First-principles data

With RPBE//r2SCAN+rVV10, we obtain for the etch step (*O)3Si(OCH3) + HCl(g) → (*O)2SiCl(OCH3) + *OH (HCl breaking the Si-O back bond) on α-cristobalite SiO₂(101) surface with 4.9 OCH₃ groups per nm² (A_cell = 1.63 nm²) (remark: not checked against measurements) a reactant adsorption energy (negative if bound) of 0.00 eV, a reaction energy from separated reactants to product of 2.02 eV and a reaction energy ΔE at the best site identified (product minus isolated reactants) of 0.96 eV.